DFT results

With PBEsol, at 300 K with vibrations, we obtain for DyRhBi [Pnma] a volume at 300 K with vibrations by PBEsol of 21.97 Å³ per atom.